crystal & symmetry & case & theory & computed Kane energy at the minimum direct band gap [eV] \\
\hline
Mg$_{2}$SrN$_{2}$ & P$\bar{3}$m1 & - & DFT-r2SCAN & 8.59 \\
Ba$_{3}$PCl$_{3}$ & Pm$\bar{3}$m & - & DFT-r2SCAN & 1.01 \\
NaMgAlCN$_{2}$F$_{4}$ & Pnma & gap: HSE06, wavelength: 546, thickness: 500 & DFT-r2SCAN & 0.00 \\
SnHg$_{3}$F$_{6}$ & Pa$\bar{3}$ & - & DFT-r2SCAN & 1.18 \\
Hg$_{6}$PF$_{9}$Te$_{4}$ & P3m1 & - & DFT-r2SCAN & 0.58 \\
InVO4 & Cmcm & - & DFT-r2SCAN & 0.00 \\
NbS$_{2}$I$_{2}$ & C2/m & - & r2SCAN+D3 & 0.00 \\
SbSeI (antimony selenoiodide) & Pnma & gap: HSE06, wavelength: 589, thickness: 100 & PBE+D3 & 0.80 \\